DFT results

1. zincblende SiC, point defect Pt<sub>Si</sub>, 3C polytype, charge 0, spin 1, about Cs symmetry, nucleus: C with 3 Si at 1.84 to 1.88 Å and 1 Pt at 2.05 Å, 2.05 Å from the atom with the most spin: DFT-HSE06 (remark: the ground state is unsure) isotropic ¹³C hyperfine coupling a 11.6 MHz, axial ¹³C hyperfine coupling b (A∥ = a + 2b) 8.61 MHz, net spin on the atom (in its Voronoi cell) 0.216 electrons, net s spin on the atom (in its PAW sphere) 0.007 electrons, net p spin on the atom (in its PAW sphere) 0.105 electrons
2. diamond (C), (Ge<sub>C</sub>–V<sub>C</sub>) defect complex, charge 0, spin 1, about D3d symmetry, nucleus: C with 4 C at 1.53 to 1.56 Å, 1.53 Å from the atom with the most spin, mean of 6 alike: DD-PBE0 on HSE06 geometries isotropic ¹³C hyperfine coupling a -4.08 MHz, axial ¹³C hyperfine coupling b (A∥ = a + 2b) 0.46 MHz, net spin on the atom (in its Voronoi cell) -0.001 electrons
3. baddeleyite (ZrO<sub>2</sub>), (Al<sub>Zr</sub>–C<sub>O</sub>) defect complex, charge +2, spin 1/2, on the O site with 3 Zr at a mean 2.09 Å, about C1 symmetry, nucleus: C with 2 O at 1.34 to 1.38 Å, 1 Al at 1.94 Å and 1 Zr at 2.63 Å, part of the defect and with the most spin: PBEsol on HSE06 geometries isotropic ¹³C hyperfine coupling a 34.3 MHz, axial ¹³C hyperfine coupling b (A∥ = a + 2b) 45.9 MHz, net spin on the atom (in its Voronoi cell) 0.460 electrons
4. alpha-Al<sub>2</sub>O<sub>3</sub>, (C<sub>O</sub>–C<sub>O</sub>) defect complex, charge -1, spin 1/2, about C1 symmetry, nucleus: C with 1 C at 1.59 Å and 3 Al at 1.94 to 1.99 Å, part of the defect and with the most spin: DD-PBE0 on HSE06 geometries isotropic ¹³C hyperfine coupling a 55.1 MHz, axial ¹³C hyperfine coupling b (A∥ = a + 2b) 50.5 MHz, net spin on the atom (in its Voronoi cell) 0.536 electrons